Calculated properties

[MACE-MPA-0 (machine-learned potential)] Sc2Rh4Ag2B (space group I4/mmm): formation energy = -0.55 eV atom⁻¹
[PET-OMAD-S (machine-learned potential)] Hg2Zn3Se2Te3 (space group R3m): formation energy = -0.34 eV atom⁻¹
[SevenNet-0 (machine-learned potential)] Co7IrGe8 (space group R3): formation energy = -0.24 eV atom⁻¹
[r²SCAN+rVV10] La2CoAlO6 (space group R-3): formation energy = -3.17 eV atom⁻¹